DFT results

[transition-state theory on RPBE with r2SCAN+rVV10's prefactor] Cr adatom at a close-packed Al(100) step (remark: the same calculation in r2SCAN+rVV10 missed its lab check on barriers; the prefactor is assumed, and may be tenfold off): step-down rate per path via exchange with a step-edge atom at 25 °C = 5.8e+07 s⁻¹, step-down rate per path via exchange with a step-edge atom at 100 °C = 5.5e+08 s⁻¹, step-down rate per path via exchange with a step-edge atom at 250 °C = 7.3e+09 s⁻¹, step-down rate per path via exchange with a step-edge atom at 400 °C = 3e+10 s⁻¹
[transition-state theory on r2SCAN+rVV10 with PBEsol's prefactor] a single In adatom at a close-packed step of Ta(110) (remark: this method missed its lab check on barriers; the program warned about an electronic state; the slab's magnetism may be an artefact; the prefactor is assumed, and may be tenfold off): step-down rate per path via exchange with a step-edge atom at 25 °C = 2.2 s⁻¹, step-down rate per path via exchange with a step-edge atom at 100 °C = 520 s⁻¹, step-down rate per path via exchange with a step-edge atom at 250 °C = 260000 s⁻¹, step-down rate per path via exchange with a step-edge atom at 400 °C = 8.1e+06 s⁻¹
[transition-state theory on RPBE with PBEsol's prefactor] individual Ta adatom at the Hf(0001) B-step with triangular microfacets (remark: the same calculation in r2SCAN+rVV10 missed its lab check on barriers; the adatom is metastable, as it's lower once it enters or rearranges the surface; the prefactor is assumed, and may be tenfold off; only a scale, as the barrier is under 3 kT): step-down rate per path via exchange with a step-edge atom at 100 °C = 9.6e+10 s⁻¹, step-down rate per path via exchange with a step-edge atom at 250 °C = 2e+11 s⁻¹, step-down rate per path via exchange with a step-edge atom at 400 °C = 3e+11 s⁻¹
[transition-state theory on RPBE with PBEsol's prefactor] Au adatom at a close-packed V(110) step (remark: the same calculation in r2SCAN+rVV10 missed its lab check on barriers; the program warned about an electronic state; the prefactor is assumed, and may be tenfold off): step-down rate per path via exchange with a step-edge atom at 25 °C = 200000 s⁻¹, step-down rate per path via exchange with a step-edge atom at 100 °C = 4.4e+06 s⁻¹, step-down rate per path via exchange with a step-edge atom at 250 °C = 1.5e+08 s⁻¹, step-down rate per path via exchange with a step-edge atom at 400 °C = 1.1e+09 s⁻¹